Calculated properties

InGaZnO$_{4}$ with an amorphous structure, O atom (bonded to 1 In, 1 Ga and 1 Zn; 3.43 Å from the defect) at an O vacancy (charge 0; the missing O was bonded to 3 In; nearest metals In at 1.7 Å, In at 1.8 Å, In at 2.1 Å, Zn at 3.1 Å and In at 3.2 Å) | HSE06 on r2SCAN geometries (remark: such values missed their lab check; a learned potential made the glass) | ¹⁷O quadrupolar coupling constant C_Q 4.99 MHz
atomic N adsorbed on α-cristobalite SiO2(101) with 4.9 Si-CH3 per nm², coverage 0.61 per nm², reacted: CH3N (with CH3 from the surface, on Si) | RPBE-D3//r2SCAN+rVV10 (remark: not checked against measurements; other products may be lower) | reactive chemisorption energy, gas-phase reference (negative = exothermic) -3.71 eV